When the dissociation of an isolated CHFBrI molecule into CHBrI and F⁻ upon capture of a free electron is calculated with B2GP-PLYP-D3(BJ)//ωB97X-D3(BJ) (remark: not checked against measurements), the thermochemical threshold energy at 0 K is 1.08 eV.
When the gas-phase ion-pair formation e⁻ + VO(OMe) → V(OMe)⁺ + O⁻ + e⁻ is calculated with ωB97M-V//ωB97X-D3(BJ) (remark: not checked against measurements; unsure, as CCSD(T) disagrees), the thermochemical threshold energy at 0 K is 11.30 eV.
We ran CCSD(T)//ωB97X-D3(BJ) on the dissociation of an isolated MnH(CO)2 molecule into Mn(CO)2 and H⁻ upon capture of a free electron (remark: not checked against measurements; a ground state's spin is unsure; spin-contaminated) and found that its thermochemical threshold energy at 0 K is 1.78 eV.
We ran PBE0-D3(BJ)//ωB97X-D3(BJ) on electron-impact polar dissociation of CoS gas to S⁻ + Co⁺ (remark: not checked against measurements) and found that its thermochemical threshold energy at 0 K is 9.14 eV.
We ran r2SCAN-D4//ωB97X-D3(BJ) on the gas-phase dissociative ionization e⁻ + CoCp(CO)2 → CoCp(CO)⁺ + CO + 2 e⁻ (remark: not checked against measurements; the double hybrid and the other functionals disagree; a ground state's spin is unsure) and found that its thermochemical threshold energy at 0 K is 9.53 eV.
When dissociative ionization of gaseous BCl$_2$(OH$_2$) into BCl(OH$_2$) + Cl⁺ + 2 e⁻ by electron impact is calculated with r2SCAN-D4//ωB97X-D3(BJ) (remark: not checked against measurements; a ligand is only loosely held, with no true bond), the thermochemical threshold energy at 0 K is 17.17 eV.
We ran ωB97M-V//ωB97X-D3(BJ) on the gas-phase dissociative ionization e⁻ + CoO2 → CoO⁺ + O + 2 e⁻ (remark: not checked against measurements; a ground state's spin is unsure; spin-contaminated) and found that its thermochemical threshold energy at 0 K is 12.01 eV.
When gas-phase negative ion formation via e⁻ + MgClI → MgCl⁻ + I is calculated with r2SCAN-D4//ωB97X-D3(BJ) (remark: not checked against measurements), the thermochemical threshold energy at 0 K is 1.96 eV.
We ran r2SCAN-D4//ωB97X-D3(BJ) on the gas-phase dissociative electron attachment e⁻ + MoCl6 → MoCl5 + Cl⁻ (remark: not checked against measurements) and found that its thermochemical threshold energy at 0 K is -1.87 eV.
We ran B2GP-PLYP-D3(BJ)//ωB97X-D3(BJ) on dissociative ionization of gaseous NbBr$_2$ into NbBr + Br⁺ + 2 e⁻ by electron impact (remark: not checked against measurements) and found that its thermochemical threshold energy at 0 K is 16.13 eV.
We ran r2SCAN-D4//ωB97X-D3(BJ) on the gas-phase electron-impact dissociative ionization e + GaF$_3$(C$_2$H$_4$) → GaF$_2$(C$_2$H$_4$)⁺ + F + 2e (remark: not checked against measurements) and found that its thermochemical threshold energy at 0 K is 12.93 eV.
We ran CCSD(T)//ωB97X-D3(BJ) on the gas-phase dissociative electron attachment e⁻ + BH(OH)2 → B(OH)2⁻ + H (remark: not checked against measurements) and found that its thermochemical threshold energy at 0 K is 3.96 eV.
We ran PBE0-D3(BJ)//ωB97X-D3(BJ) on the dissociation of an isolated RuOCl molecule into RuCl and O⁻ upon capture of a free electron (remark: not checked against measurements; a ground state's spin is unsure) and found that its thermochemical threshold energy at 0 K is 3.22 eV.
We ran B2GP-PLYP-D3(BJ)//ωB97X-D3(BJ) on the gas-phase reaction e + Sn(SiH$_3$)$_3$ → SiH$_3$⁺ + Sn(SiH$_3$)$_2$ + 2e (remark: not checked against measurements) and found that its thermochemical threshold energy at 0 K is 10.00 eV.
We ran PBE0-D3(BJ)//ωB97X-D3(BJ) on the gas-phase dissociative electron attachment e⁻ + MoMeF5 → MoMeF4⁻ + F (remark: not checked against measurements) and found that its thermochemical threshold energy at 0 K is 0.46 eV.
When the gas-phase dissociative ionization e⁻ + 2-C4F8 → CF3CFCF⁺ (rearranged) + CF3 + 2 e⁻ (parent molecule: (E)-octafluoro-2-butene) is calculated with ωB97M-V//ωB97X-D3(BJ), the thermochemical threshold energy at 0 K is 11.80 eV.
We ran CCSD(T)//ωB97X-D3(BJ) on the gas-phase dissociative electron attachment e⁻ + NiHCl → NiCl + H⁻ (remark: not checked against measurements) and found that its thermochemical threshold energy at 0 K is 1.75 eV.
When the electron-induced fragmentation of a free Sb(OH) molecule into a singly charged antimony cation, neutral OH and 2 outgoing electrons is calculated with CCSD(T)//ωB97X-D3(BJ) (remark: not checked against measurements; an atom's spin-orbit lowering may be too small), the thermochemical threshold energy at 0 K is 11.68 eV.
We ran PBE0-D3(BJ)//ωB97X-D3(BJ) on the gas-phase dissociative ionization e⁻ + ZnMe(CF3) → Zn(CF3)⁺ + CH3 + 2 e⁻ (remark: not checked against measurements) and found that its thermochemical threshold energy at 0 K is 11.21 eV.
When the gas-phase ion-pair formation e⁻ + AlH2(NiPr2) → AlH(NiPr2)⁺ + H⁻ + e⁻ is calculated with PBE0-D3(BJ)//ωB97X-D3(BJ) (remark: not checked against measurements), the thermochemical threshold energy at 0 K is 8.70 eV.
We ran r2SCAN-D4//ωB97X-D3(BJ) on the gas-phase electron-impact dissociative ionization e + IrBr(CO)$_2$ → Ir(CO)$_2$⁺ + Br + 2e (remark: not checked against measurements; a ground state's spin is unsure) and found that its thermochemical threshold energy at 0 K is 12.17 eV.
We ran B2GP-PLYP-D3(BJ)//ωB97X-D3(BJ) on the reaction Mo(OH)$_4$(g) + e⁻ → Mo(OH)$_3$⁻(g) + OH(g) (remark: not checked against measurements; spin-contaminated) and found that its thermochemical threshold energy at 0 K is 2.94 eV.
When the gas-phase dissociative ionization e⁻ + Ru(cod)(CO)3 → Ru(cod)(CO)2 + CO⁺ + 2 e⁻ (cod: 1,5-cyclooctadiene) is calculated with r2SCAN-D4//ωB97X-D3(BJ) (remark: not checked against measurements), the thermochemical threshold energy at 0 K is 15.37 eV.
We ran r2SCAN-D4//ωB97X-D3(BJ) on the gas-phase dissociative ionization e⁻ + InMe(OSiH3) → In(OSiH3)⁺ + CH3 + 2 e⁻ (remark: not checked against measurements) and found that its thermochemical threshold energy at 0 K is 9.62 eV.
When the gas-phase ion-pair formation e⁻ + SbCl2(OMe) → SbCl(OMe)⁺ + Cl⁻ + e⁻ is calculated with ωB97M-V//ωB97X-D3(BJ) (remark: not checked against measurements), the thermochemical threshold energy at 0 K is 7.59 eV.
We ran PBE0-D3(BJ)//ωB97X-D3(BJ) on the gas-phase ion-pair formation e⁻ + ZrCl3(NHMe) → ZrCl2(NHMe)⁺ + Cl⁻ + e⁻ (remark: not checked against measurements) and found that its thermochemical threshold energy at 0 K is 8.34 eV.
When electron-impact ion-pair formation from gas-phase SiH(OH)$_3$ yielding SiH(OH)$_2$⁺ and OH⁻ is calculated with CCSD(T)//ωB97X-D3(BJ) (remark: not checked against measurements), the thermochemical threshold energy at 0 K is 10.88 eV.
When the gas-phase dissociative ionization e⁻ + IrCp(py) → Ir(py) + Cp⁺ + 2 e⁻ (py: pyridine) is calculated with r2SCAN-D4//ωB97X-D3(BJ) (remark: not checked against measurements), the thermochemical threshold energy at 0 K is 13.06 eV.
We ran ωB97M-V//ωB97X-D3(BJ) on fragmentation of a free NbH molecule into atomic niobium and the H⁻ anion upon electron capture (remark: not checked against measurements) and found that its thermochemical threshold energy at 0 K is 1.90 eV.
We ran B2GP-PLYP-D3(BJ)//ωB97X-D3(BJ) on dissociative ionization of gaseous SnH$_2$Br$_2$ into SnH$_2$Br + Br⁺ + 2 e⁻ by electron impact (remark: not checked against measurements) and found that its thermochemical threshold energy at 0 K is 14.98 eV.
When fragmentation of a free LiCl molecule into atomic lithium and the Cl⁻ anion upon electron capture is calculated with ωB97M-V//ωB97X-D3(BJ) (remark: not checked against measurements), the thermochemical threshold energy at 0 K is 1.25 eV.
When the gas-phase dissociative electron attachment e⁻ + tBuSH → CH3C(CH2)(CH3)SH + H⁻ (parent molecule: tert-butanethiol) is calculated with r2SCAN-D4//ωB97X-D3(BJ) (remark: not checked against measurements), the thermochemical threshold energy at 0 K is 3.35 eV.